{"compound": "slab model of the orthorhombic Pca21 HfO2 (011) surface (free-standing, 8 cation layers)", "system": "polar axis c, at +3% biaxial strain, bare, faces named by its polarization as cut", "method": "r2SCAN+rVV10", "remark": "not checked against measurements; the film left that phase as it relaxed, and what it became depends on the search", "interplanar spacing of cation planes 7 and 8, indexed from the surface the polarization points toward [Å]": 1.034}
{"compound": "a Ge dangling bond (backed by two Ge and one O) with P in place of the Ge near the interface of Al2O3 on Ge(001)", "system": "0.8 Å into the Ge from interface 1, the upper (001) face of Ge against Al2O3", "method": "r²SCAN", "remark": "one site in one model; not checked against measurements", "passivation reaction energy (negative if exothermic) exchanging atoms with black P and Ge (Fermi level at mid-gap of Ge) [eV]": -0.32}
{"compound": "reaction Rh(acac)(cod)* → Rh(CH3C(O)CHC(CH2)O)(cod)* + H* on Rh(111) precovered with 5.1 H per nm²", "system": "1.57 nm² cell, acac: acetylacetonate, cod: 1,5-cyclooctadiene", "method": "optB88-vdW//rev-vdW-DF2", "remark": "the same calculation in rev-vdW-DF2 missed its lab check on clean surfaces' barriers", "barrier height from the adsorbed reactant to the transition state [eV]": 0.56, "transition-state energy relative to that on the clean surface, both referenced to the gas phase [eV]": 0.10}
{"compound": "gallium zinc oxide (amorphous, 1 Ga per 1 Zn)", "system": "Zn atom (neighbours O at 1.88, 1.97 and 2.03 Å; nearest metal Ga at 2.74 Å; 1.54 Å from the defect) at an O vacancy (charge +1; the missing O was bonded to 2 Ga and 1 Zn; nearest metals Zn at 1.5 Å, Ga at 1.8 Å, Ga at 3.0 Å, Ga at 3.1 Å and Ga at 3.3 Å)", "method": "r²SCAN", "remark": "a learned potential made the glass; this form is never the stable one in HSE06", "local s spin magnetization inside the PAW sphere [electrons]": 0.037, "p-orbital spin population in the atom's PAW sphere [electrons]": 0.038, "l = 2 spin population in the atom's PAW augmentation sphere [electrons]": 0.013}
{"compound": "B adatom on Mo(111)", "method": "rev-vdW-DF2", "remark": "this method missed its lab check", "formation energy with BH3(g) and H2(g) as reference states [eV]": -1.20}
{"compound": "PF3* on Al/Rh-terminated RhAl(110)", "method": "r2SCAN+rVV10//rev-vdW-DF2", "remark": "the same calculation in rev-vdW-DF2 missed its lab check on binding energies", "ΔG_ads (harmonic approximation, 200 °C, 10 Pa) [eV]": -0.87, "ΔG_ads (harmonic approximation, 300 °C, 10 Pa) [eV]": -0.62, "ΔG_ads (harmonic approximation, 400 °C, 10 Pa) [eV]": -0.37}
{"compound": "cubic copper", "space_group": "No. 225", "system": "kink in the close-packed type-B ledge, whose riser is a triangular microfacet, on the (111) surface, unreconstructed, from the vicinal (13 15 7) surface with kinks 8.8 Å apart and terraces 7.3 Å wide", "method": "r2SCAN+rVV10 on rescaled PBEsol geometries", "remark": "this method missed its lab check; not converged with the slab's thickness or the k-mesh", "energy cost of forming a single kink [meV]": 152, "estimated mean separation of thermally excited kinks (25 °C, independent-kink approximation) [nm]": 46, "estimated mean separation of thermally excited kinks (200 °C, independent-kink approximation) [nm]": 5.5, "estimated mean separation of thermally excited kinks (400 °C, independent-kink approximation) [nm]": 2.0}
{"compound": "bixbyite diindium trioxide", "space_group": "No. 206", "system": "(Vac_{O} + F_{O}) complex, charge +1, atom: O with 4 In at 2.13 to 2.27 Å, 2.7 Å from the defect", "method": "r²SCAN", "ground-state partial charge on oxygen from Bader analysis [e]": -1.26, "Bader charge difference Δq of O (defective minus pristine crystal) [e]": 0.03}
{"compound": "gallium zinc oxide (amorphous, 5 Ga per 1 Zn)", "system": "Zn atom (neighbours O at 1.93, 1.97, 2.01, 2.18 and 2.37 Å; nearest metal Ga at 2.95 Å; 4.99 Å from the defect) at an O vacancy holding one H (charge 0; as H on metal; the missing O was bonded to 2 Ga and 1 Zn; nearest metals Ga at 1.9 Å, Ga at 2.0 Å, Zn at 2.3 Å, Ga at 3.2 Å and Ga at 3.3 Å)", "method": "HSE06 on r2SCAN geometries", "remark": "not checked against measurements; a learned potential made the glass; it may ionize in a larger cell; the isotropic part lacks core polarization; this form is never the stable one in HSE06", "Fermi contact term a_iso for ⁶⁷Zn [MHz]": 21.1, "⁶⁷Zn HFC tensor principal value of least magnitude [MHz]": 20.4, "intermediate-magnitude principal value of the ⁶⁷Zn hyperfine tensor [MHz]": 20.5, "largest-magnitude principal value of the ⁶⁷Zn hyperfine tensor [MHz]": 22.4}
{"compound": "cubic intermetallic Au3Cd", "space_group": "No. 221", "method": "RPBE + Boltzmann transport", "remark": "the same calculation in r2SCAN missed its lab check", "phonon contribution to the electrical resistivity at 295 K [μΩ·cm]": 7.24, "phonon contribution to the electrical resistivity at 373 K [μΩ·cm]": 9.18, "phonon contribution to the electrical resistivity at 673 K [μΩ·cm]": 16.7}
{"compound": "amorphous indium gallium zinc oxide with an atomic ratio of In:Ga:Zn = 2:1:1", "system": "Zn atom (bonded to 4 O; 3.51 Å from the defect) at an O vacancy holding one H (charge -1; as H on metal; the missing O was bonded to 1 In, 1 Ga and 2 Zn; nearest metals In at 1.8 Å, Zn at 2.0 Å, Zn at 2.3 Å, Ga at 2.7 Å and Ga at 3.5 Å)", "method": "r²SCAN", "remark": "not checked against measurements; a learned potential made the glass; it may ionize in a larger cell; metals trap two of the electrons, and in HSE06 such forms are almost never as stable as charge +1; without the cell's charged background, about 0.2 eV higher per unit of positive charge; with the core hole its sign may differ", "initial-state Zn 1s core-level binding energy shift relative to the Zn average in the defect-free film [eV]": -0.01, "Zn 1s binding energy shift without final-state effects, relative to the same atom in the absence of the defect [eV]": -0.02}
{"compound": "the gas-phase dissociative ionization e⁻ + C2F5CH=CH2 → CH2CHCF2CF2⁺ + F + 2 e⁻", "system": "parent molecule: 3,3,4,4,4-pentafluoro-1-butene", "method": "PBE0-D3(BJ)//ωB97X-D3(BJ)", "thermochemical threshold at 0 K [eV]": 13.50}
{"compound": "hexagonal elemental ruthenium", "space_group": "No. 194", "system": "silver impurity atom on the (0001) facet, unreconstructed, with the B step (close-packed, with a triangular microfacet), on the vicinal (01-19) surface with terraces 10.5 Å wide on average, between A and B steps in turn, one Ag per 8.1 Å of step, with Ag in place of a top-layer Ru atom at the step's foot", "method": "PBEsol", "remark": "converged only to about 0.04 eV", "WF shift vs. the pristine surface [eV]": 0.01}
{"compound": "α-cristobalite SiO2(101) surface with 4.9 single silanol groups per nm²", "system": "Cl atom (bonded to Sn; 1.4 Å above the adsorbate-free surface's top heavy atom; one of 3 alike) of intact adsorbed SnCl4, coverage 0.61 per nm²", "method": "r2SCAN+rVV10", "d(Cl–Sn) [Å]": 2.33}
{"compound": "clean amorphous InGaZnO4 surface", "system": "surface In atom (bonded to 3 O, and to Ru of the adsorbate; 0.7 Å below the adsorbate-free surface's top heavy atom) beside intact adsorbed RuCp2, coverage 0.86 per nm²", "method": "PBEsol ΔSCF on r2SCAN+rVV10 geometries", "remark": "its lab check passed, but had no case like this; one small patch, and a learned potential made the glass; a bond of the surface opens", "EB(In 3d5/2) − EB(substrate In 3d5/2) [eV]": -0.31}
{"compound": "diamond cubic elemental silicon", "system": "Ti_{i} defect, charge +1, 3 unpaired electrons", "method": "PBEsol", "Ti self-force constant (same in all directions) [eV/Å²]": 12.0}